Calculated properties

WC run on ordered Zr₀.₅Ti₀.₅O₂ (P2/c), (001)-oriented surface, film 10.2 angstroms in thickness finished: E_vac − E_CBM = 3.80 eV
WC run on ZnSeO₄ (zinc selenate) (P2/c), (001)-oriented surface, film 4.8 angstroms in thickness (remark: doubtful: the cells may differ in a second way, such as a distortion that only some of them made, so their differences needn't come from the stated change) finished: E_vac − E_CBM = 5.37 eV
vdW-DF run on In2GaAs3 (I-4m2), (100) surface, 8.4 Å film finished: E_vac − E_CBM = 3.88 eV
HSE06 run on NbN (niobium(III) nitride) (I4₁md), (110)-oriented surface, film 6.1 angstroms in thickness finished: E_vac − E_CBM = 2.44 eV
r2SCAN+SOC run on Mg3Zn2HgO6 (C2), (100) surface, 9.8 Å film finished: E_vac − E_CBM = 4.41 eV
r2SCAN run on MgGeP2 (Pna21), (010) surface, 4.1 Å film finished: E_vac − E_CBM = 4.16 eV
PBE+D3(BJ) run on InGaTe2 (P63mc), sheet, 1 layer (remark: doubtful) finished: E_vac − E_CBM = 3.87 eV
PBEsol run on AlGa₇Te₄Se₄, atomically thin sheet (remark: doubtful) finished: E_vac − E_CBM = 3.89 eV
PBEsol run on ordered GeS₀.₂Te₀.₈ (Cm), (010)-oriented surface, film 6.1 angstroms in thickness finished: E_vac − E_CBM = 4.27 eV
LDA run on Sb2Se2Te (R3m), sheet, 1 layer (remark: doubtful) finished: E_vac − E_CBM = 4.51 eV
PBEsol run on BAlAsSb (P3m1), (112̄0)-oriented surface, film 7.5 angstroms in thickness finished: E_vac − E_CBM = 4.32 eV
r2SCAN run on BaCl₂ (barium dichloride), (101̄0) thin film, roughly 14 angstroms thick finished: E_vac − E_CBM = 1.94 eV
WC run on zinc-blende SiGe (F-43m), (110) surface, 4.0 Å film, hydrogen-capped finished: E_vac − E_CBM = 2.94 eV
HSE06 run on ZrSiC₂ (P3m1), (112̄0)-oriented surface, film 6.6 angstroms in thickness (remark: doubtful: the cells may differ in a second way, such as a distortion that only some of them made, so their differences needn't come from the stated change) finished: E_vac − E_CBM = 2.72 eV
LDA run on layered lithium niobite, (112̄0)-oriented surface, film 7.2 angstroms in thickness finished: E_vac − E_CBM = 2.99 eV
AM05 run on BaCaZr₂O₆ (Imm2), (100)-oriented surface, film 11.7 angstroms in thickness finished: E_vac − E_CBM = 1.41 eV
HSE06 run on orthorhombic ferrous disulfide, (010)-oriented surface, film 10.8 angstroms in thickness (remark: doubtful) finished: E_vac − E_CBM = 4.50 eV
LDA run on ScInO3 (R-3), (0001) surface, 14.4 Å film finished: E_vac − E_CBM = 3.57 eV
HSE03 run on YN (yttrium(III) nitride), (001) thin film, roughly 7 angstroms thick finished: E_vac − E_CBM = 2.56 eV
HSEsol run on GeBiSbTe₄ (R3m), atomically thin sheet, 2L (remark: doubtful) finished: E_vac − E_CBM = 4.36 eV
PBE0@PBE run on NaAlSSe (R3m), (112̄0)-oriented surface, film 12.6 angstroms in thickness finished: E_vac − E_CBM = 2.20 eV
RPBE run on cryolite-type Na₃ScCl₆, (010)-oriented surface, film 10.8 angstroms in thickness finished: E_vac − E_CBM = 3.41 eV
PBE run on 2H-gallium monoarsenide, (101̄0)-oriented surface, film 6.9 angstroms in thickness finished: E_vac − E_CBM = 3.85 eV; vs experiment: GaAs (F-43m): electron affinity 4.07 eV (300 K)
PBE run on LaSbTe (P4/nmm), (100) surface, 8.7 Å film finished: E_vac − E_CBM = 4.15 eV